Compound	Symmetry	Case	Method	Remark	Result
the gas-phase addition MoO2Br2 + SiH4 → MoO(SiH3)(OH)Br2	-	-	transition-state theory with Eckart tunneling on PBE0-D3(BJ)//ωB97X-D3(BJ)	not checked against measurements; may be far slower at low pressure	log10 of the bimolecular rate constant in cm³/(molecule·s) at 100 °C (high-pressure limit) -34.7; log10 of the bimolecular rate constant in cm³/(molecule·s) at 200 °C (high-pressure limit) -30.3; log10 of the bimolecular rate constant in cm³/(molecule·s) at 300 °C (high-pressure limit) -27.3; log10 of the bimolecular rate constant in cm³/(molecule·s) at 400 °C (high-pressure limit) -25.1
monoclinic (P21/c) Hf0.5Zr0.5O2 with Lu on 12.5% of the cation sites and compensating vacancies on 3.12% of the O sites	-	stress-free, one quasi-random Hf14Zr14Lu4O62 cell	LDA	not checked against measurements	orientationally averaged ε∞ 4.97
gas-phase reaction e + SnO(OH) → Sn(OH) + O⁺ + 2e	-	-	PBE0-D3(BJ)//ωB97X-D3(BJ)	not checked against measurements	thermodynamic energy threshold E_thr at 0 K 17.33 eV
gaseous GeH3(NH2)⁺	-	doublet, cation of: aminogermane	ωB97X-D3(BJ)	-	widest angle at germanium between Ge–H and Ge–N bonds 101 degrees
hexagonal GaN	-	magnesium-for-gallium substitution complexed with a scandium-for-gallium substitution, charge -1, Cs symmetry, local vibrational mode: the 2nd highest of 3, in a phonon gap	PBEsol at r2SCAN's lattice	its lab check passed, but had no case like this	harmonic wavenumber ν̃ 361 cm^-1
hcp Ru(0001) / C2/m CuAl(010) junction	-	sequence from the lowest layer up, 11:1 near-coincidence of surface cells, strains within 2.7%, 5° rotation between one crystal's close-packed rows and the next's	r2SCAN	an idealized interface; a lower structure may exist	net charge per unit area of the bottom Ru from Bader analysis -8.3 e/nm²; upper-CuAl net Bader charge per unit area 8.3 e/nm²
Gd/Ta co-substituted HfO2 (monoclinic, P21/c) with cation fractions of 12.5% and 12.5%, respectively	-	zero stress, one Hf24Gd4Ta4O64 special quasirandom structure (SQS)	PBEsol	not checked against measurements	orientationally averaged ε∞ 5.06
surface reaction CoCl2_ads + Si_ads → CoCl_ads + SiCl_ads on Si-terminated CoSi2(111)	-	-	harmonic transition-state theory on rev-vdW-DF2	this method missed its lab check on barriers	log10 of the forward reaction rate per site in s⁻¹ at unit coverages and 200 °C 7.4; log10 of the forward reaction rate per site in s⁻¹ at unit coverages and 300 °C 8.4; log10 of the forward reaction rate per site in s⁻¹ at unit coverages and 400 °C 9.0; log10 kb (s⁻¹ per site, unit coverages) at 300 °C 6.0
H3PO4-mediated Si–O bond scission in the SiO2 model cluster Si(OSiH3)2(OH)-OSiH3 in water	-	explicit solvation by 3 further H2O, 1 mol dm⁻³ etchant, by an associative mechanism	LC-ωPBE-D3(BJ)/SMD//B3LYP-D4	this method missed its lab check	Gibbs free energy barrier at 25 °C (largest rise from the reactants or any preceding minimum) 75.0 kJ mol⁻¹; log10 of the pseudo-first-order Eyring rate constant per bond in s⁻¹ at 25 °C and 1 mol/L etchant -0.3
cyclo[C(C(CH)(CH3))CHCHC(CH2)CHCH](ads) + O(ads) → cyclo[C(C(C)(CH3))CHCHC(CH2)CHCH](ads) + OH(ads) on Ru(10-11)	-	-	r2SCAN+rVV10//rev-vdW-DF2	the same calculation in rev-vdW-DF2 missed its lab check	barrier height from the separately adsorbed reactants 1.46 eV
gaseous tris(acetylacetonato)rhodium (Rh(acac)3)	-	Rh atom (bonded to 6 O), isolated, in vacuum	r2SCAN+rVV10	-	Rh–O bond length 2.00 angstrom
Si-doped antipolar orthorhombic Pbca ZrO2 with 6.25% of the cation sites occupied by Si	-	zero stress, one Zr30Si2O64 special quasirandom structure (SQS)	r2SCAN+rVV10	-	average Bader charge of Si 3.27 e; average Bader charge of Zr 2.69 e; average Bader charge of O -1.36 e
180-degree domain wall lying in (100) in ferroelectric Pca21 Hf0.5Zr0.5O2	-	with the tetragonal pattern reversed and the polar layers in register, cations ordered in planes that alternate along c, at -3% biaxial strain across the polar axis	r2SCAN+rVV10	-	mean Hf bond length in the bulk-like region of a domain 2.118 angstrom; mean Zr bond length in the bulk-like region of a domain 2.134 angstrom; mean bond length of Hf at the wall 2.127 angstrom; mean bond length of Zr at the wall 2.144 angstrom; average Hf bond length at the saddle point of domain-wall motion 2.107 angstrom; average Zr bond length at the saddle point of domain-wall motion 2.146 angstrom
oxygen vacancy in amorphous In–Ga–Zn–O (In:Ga:Zn = 2:1:3)	-	average over samples	HSE06	a learned potential made the glass; not checked against measurements; the RPA puts such levels lower in energy; some of its traps are shallow in r2SCAN, and may ionise in a larger cell	defect level +2/0 below EC (positive = below the CBM), with each charge state at its minimum-energy site -0.46 eV
gaseous NbO2F⁻	-	doublet, anion of: fluorodioxoniobium	ωB97X-D3(BJ)	-	Hirshfeld charge on Nb 0.51 e; Hirshfeld net atomic charge on each oxygen -0.57 e; Hirshfeld charge on F -0.38 e; spin population (Hirshfeld) of the niobium atom 0.98; integrated spin density on each O atom (Hirshfeld partitioning) 0.01; spin population (Hirshfeld) of the fluorine atom 0.01
dissociation of adsorbed SiHI into adsorbed SiI and an adsorbed H atom on Si-terminated IrSi(011) (axes b < a < c)	-	-	harmonic transition-state theory on rev-vdW-DF2	this method missed its lab check on barriers; the saddle has no imaginary mode on a rigid slab	log10 of the forward rate constant in s⁻¹ at 200 °C 8.3; log10 of the forward rate constant in s⁻¹ at 300 °C 9.0; log10 of the forward rate constant in s⁻¹ at 400 °C 9.6
gaseous Ti(OEt)⁻	-	triplet, anion of: ethoxotitanium	ωB97M-V//ωB97X-D3(BJ)	the singlet is spin-contaminated, so the true gap is probably about twice this	singlet–triplet electronic energy gap (ES − ET) 0.40 eV
gas-phase reaction CuCl(SMe2) → CuCl + Me2S	-	-	a collision-limit estimate on r2SCAN-D4//PBE0-D3(BJ)	not checked against measurements	upper bound on log10(k∞/s⁻¹) at 200 °C -4.6; upper bound on log10(k∞/s⁻¹) at 300 °C -0.8; upper bound on log10(k∞/s⁻¹) at 400 °C 1.9
a-InGaZnO4 at a low density of 5.24 g/cm³	-	O atom (bonded to 3 In and 1 Ga; 2.88 Å from the defect) at interstitial H (charge -1; as a hydroxyl; nearest metals Ga at 2.5 Å, In at 2.6 Å, In at 2.9 Å, Ga at 2.9 Å and In at 3.0 Å)	HSE06 on r2SCAN geometries	such values missed their lab check; a learned potential made the glass; metals trap two of the electrons, and in HSE06 such forms are almost never as stable as charge +1; includes a lasting rearrangement of the glass; the sign means little, as η is near 1	C_Q (e²qQ/h) of ¹⁷O -2.36 MHz
Ni(tmeda)Cl2 adsorbed on Ni/Si-terminated NiSi(111) precovered with 2.6 Si per nm²	-	1.54 nm² cell, tmeda: tetramethylethylenediamine	r2SCAN+rVV10//rev-vdW-DF2	the same calculation in rev-vdW-DF2 missed its lab check on clean surfaces; an adsorbed state may be short-lived; it may split as it lands; may be bound too weakly, as this method favours another spin	change in adsorbate binding energy from the clean surface (positive = weakened, negative = strengthened) 0.64 eV
isolated K⁰–Br⁰ atom pair	-	lowest state found, impact parameter b = 0, vs. Ecm	scalar-relativistic ωB97M-V	not checked against measurements	r_min(E = 1 eV) 1.977 angstrom; r_min(E = 3 eV) 1.886 angstrom; r_min(E = 10 eV) 1.682 angstrom; r_min(E = 30 eV) 1.394 angstrom; r_min(E = 100 eV) 1.064 angstrom; r_min(E = 300 eV) 0.789 angstrom
an extra Pb atom in hydrogenated amorphous silicon carbonitride (SiCN:H) with 39% H	-	charge 0, mean over cells' lowest sites	DD-PBE0 on r2SCAN geometries	not checked against measurements; the glass is a bond-switching model	solution energy relative to an isolated Pb atom -1.30 eV
gaseous TeCl4	-	name: tellurium tetrachloride	ωB97M-V without VV10//ωB97X-D3(BJ)	-	dipole moment μ 0.84 D
OH-terminated amorphous SiO2 (4.1 OH nm⁻²)	-	reaction C2H3O2* + H* → AcOH at a full inhibitor layer of acetic acid (bound by AcOH + OH* → C2H3O2* + H2O; 3.4 per nm²), surface cell area 1.45 nm²	transition-state theory on optB88-vdW//r2SCAN+rVV10	r2SCAN+rVV10 missed its lab check on layers' densities and losses; one patch of a glass that a learned potential made; the slab has a lower form	forward Arrhenius activation energy at 250 °C 1.29 eV; log10 of the first-order rate constant of the forward reaction in s⁻¹ at 250 °C 0.7; log kb (base 10, backward reaction, s⁻¹) at 250 °C 7.3; Arrhenius activation energy for desorption of the gaseous product at 250 °C 0.75 eV; log10 of the rate coefficient for desorption of the gaseous product in s⁻¹ at 250 °C 9.8
Si dangling bond (backed by three C) with added SH near the interface of SiO2 on the polar faces of 4H-SiC	-	4H-SiC(0001) Si-face/SiO2, interface no. 1, 0.8 Å on the semiconductor side	HISS	one site in one model; shallow levels aren't counted; a lower structure may be missing; the passivant also bonds to other atoms	stable charge state q at EF = EV (4H-SiC) 1 e; q at EF = E_CBM (4H-SiC) 0.00 e
Ir	Fm-3m	under a constant hydrostatic tension of 2 GPa, in tension along [100], other stresses relaxed, stress and strain counted from the hydrostatic state	r2SCAN	past the first instability in r2SCAN	transverse strain ε⊥ orthogonal to [010] and the load under an applied tensile strain of 27.5% -5.4 %; transverse strain ε⊥ orthogonal to [010] and the load under an applied tensile strain of 30% -5.8 %
gas-phase dissociative ionization e⁻ + Mo(cod)(CO)3 → Mo(CO)3⁺ + cod + 2 e⁻	-	cod: 1,5-cyclooctadiene	r2SCAN-D4//ωB97X-D3(BJ)	not checked against measurements	thermodynamic energy threshold E_thr at 0 K 10.60 eV
elementary step CH2C* → CH2* + C* on the Si termination of C49-TiSi2(021) in the a < c < b cell setting	-	-	harmonic transition-state theory on optB88-vdW//rev-vdW-DF2	the same calculation in rev-vdW-DF2 missed its lab check on barriers	log10 of the forward rate constant in s⁻¹ at 200 °C 2.8; log10 of the forward rate constant in s⁻¹ at 300 °C 4.5; log10 of the forward rate constant in s⁻¹ at 400 °C 5.8; log10 kb (s⁻¹ per site, unit coverages) at 300 °C 0.6
Ta substituting for Hf at the 180° domain wall on (100) in ferroelectric orthorhombic (Pca2_1) Hf0.5Zr0.5O2	-	with the tetragonal pattern reversed and the polar layers in register, cations ordered in planes that alternate along c, charge +1, defect at (0, 0, 0) of the non-polar parent's cell, one defect per 51 Å² of wall, wall moving with oxygen crossing the cation plane	r2SCAN+rVV10	not checked against measurements	barrier to domain-wall motion in the defect-free reference, same wall area 0.112 eV
octamethylcyclotetrasiloxane adsorbed on hydroxylated α-Al2O3(0001), with 15.3 bridging OH per nm²	-	adsorbed without dissociation, 0.73/nm²	rev-vdW-DF2//r2SCAN+rVV10	not checked against measurements	adsorption energy E_ads (negative = exothermic) -0.90 eV
amorphous SiOCN with 11% H (modelled as Si40O40N18C10H14)	-	one H2O molecule	transition-state theory on r2SCAN+rVV10	not checked against measurements; the glass is a bond-switching model; may hold only below about 10^1 Pa; for the intact gas, which may also react with the glass; uncertain by an order of magnitude or more; a real film may be far more permeable; in some cells the top is approximate, as no saddle converged	base-10 logarithm of the dilute-gas permeability P in mol/(m s Pa) at 25 °C, median across 5 cells -16.8
the gas-phase reaction WOBr4 + H2 → W(O)HBr3 + HBr	-	-	PBE0-D3(BJ)	-	magnitude of the imaginary frequency at the transition state 390 cm^-1; R(H-H) at the transition state, bond breaking 0.918 angstrom; RTS(W-Br) for bond breaking 2.808 angstrom; forming Br-H bond length in the transition state 1.855 angstrom; forming W-H bond length in the transition state 1.882 angstrom